DFT results

Crystal  Symmetry  Method  Bulk modulus [GPa]
Sc2NiGe  P21/m  r2SCAN+rVV10  103